Simulation summary

Task: estimate the r2SCAN result for CuLaO3 (Pbcm).
Answer: formation energy from the elements -2.24 eV atom⁻¹

Q: What does r2SCAN+rVV10 give for C14H22Cl4N2NiO10 (P-1)?
A: The formation energy from the elements is -0.55 eV atom⁻¹.